Computed values

We ran DFT (PBE) on a LaY4N5(11-20) slab (space group R-3m, No. 166) (7.0 Å thick layer) and found that its electron affinity χ is 1.79 eV.
We ran revPBE+D3(BJ) on a sheet of BiSbTe3 (space group R3m) (3 layers) (remark: doubtful) and found that its electron affinity χ is 4.21 eV.
When an InAlN2(11-20) slab (space group R3m, No. 160) (10.0 Å thick layer) is calculated with DFT (PBE), the electron affinity χ is 4.33 eV.
We ran DFT (PBEsol) on the (11-20) surface of AgCuCl2 (space group P3m1) (7.9 Å film) and found that its electron affinity χ is 4.21 eV.
When a free-standing 2D crystal of NaNbCl6 (space group P21/c, No. 14) (2-layer slab) is calculated with PBE+D3(BJ), the electron affinity χ is 5.35 eV.
When a free-standing 2D crystal of HfZrSeS2O3 is calculated with SCAN (remark: doubtful), the electron affinity χ is 4.22 eV.
We ran DFT (PBE) on an antifluorite K2S(111) slab (8.6 Å thick layer) and found that its electron affinity χ is 1.19 eV.
We ran rSCAN on the (010) surface of In2GaP3 (space group Imm2) (12.1 Å film) and found that its electron affinity χ is 3.88 eV.
When an orthorhombic ZnGeN2(100) slab (5.5 Å thick layer) is calculated with HSE06@PBE, the electron affinity χ is 4.01 eV.
Experiment gives SiO2 (amorphous) an electron affinity of 0.9 eV (300 K, approximate). When the (001) surface of α-cristobalite SiO2 (space group P41212) (5.3 Å film) is calculated with DFT (LDA), the electron affinity χ is 4.44 eV.
When a hexagonal GeO2(0001) slab (9.6 Å thick layer) is calculated with optB86b-vdW, the electron affinity χ is 5.17 eV.
When a K2HgO2(100) slab (space group I4/mmm, No. 139) (5.8 Å thick layer) is calculated with HSE06@PBE, the electron affinity χ is 2.41 eV.
We ran DFT (PBE) on a tetragonal perovskite SrHfO3(100) slab (5.8 Å thick layer) and found that its electron affinity χ is 1.83 eV.
We ran DFT (LDA) on a Ge2SiC(11-20) slab (space group P3m1, No. 156) (7.1 Å thick layer) and found that its electron affinity χ is 4.40 eV.
We ran DFT (PBEsol) on a chalcopyrite AgGaTe2(110) slab (8.9 Å thick layer) and found that its electron affinity χ is 3.95 eV.
Experimentally, PbS (Fm-3m) has an electron affinity of 4.6 eV (300 K). We ran PW91 on the (001) surface of galena (PbS) (space group Fm-3m) (8.9 Å film) and found that its electron affinity χ is 3.43 eV.
We ran revPBE on a (11-20) surface slab of MgZn4S5 (~8 Å thick, indexed on the ordered crystal's axes) and found that its electron affinity χ is 3.40 eV.
When a Li3Al2GaO6(010) slab (space group C2/m, No. 12) (8.5 Å thick layer) is calculated with DFT (PBEsol), the electron affinity χ is 2.66 eV.
Measurements on the (110) surface of GaP (F-43m) find an electron affinity of 3.45 eV (single crystal, (110) face, cleaved surface, approximate preliminary value, photoemission). When a GaP(110) slab (5.8 Å thick layer) is calculated with DFT (PBEsol), the electron affinity χ is 5.09 eV.
When Al2O3 (phase not stated) is measured, the electron affinity is 1.92 eV. We ran DFT (r2SCAN) on an alpha-Al2O3(0001) slab (10.8 Å thick layer) and found that its electron affinity χ is 1.28 eV.
When the (110) surface of antifluorite Li2S (space group Fm-3m) (8.1 Å film) is calculated with DFT (r2SCAN), the electron affinity χ is 1.44 eV.
We ran HSEsol on a free-standing 2D crystal of In2SeS (space group P-3m1, No. 164) (2-layer slab) and found that its electron affinity χ is 4.34 eV.
We ran revPBE+D3(BJ) on a free-standing 2D crystal of GeP (space group C2/m, No. 12) (1 monolayer) (remark: doubtful: the result may owe much to the strain of another method's geometry) and found that its electron affinity χ is 4.08 eV.
When the (110) surface of Ca2Ti2MnO8 (space group C2/m) (15.6 Å film) is calculated with optB88-vdW, the electron affinity χ is 3.72 eV.